Within r²SCAN, NiAu14Sn (space group Amm2) is found to have a plasma frequency of 5.19 eV, a rms Fermi velocity of 7.08 ×10⁵ m/s, a resistivity times mean free path of 14.1 ×10⁻¹⁶ Ω m², a lowest plasma frequency of 5.07 eV, a highest plasma frequency of 5.31 eV and a resistivity times mean free path along best axis of 13.9 ×10⁻¹⁶ Ω m².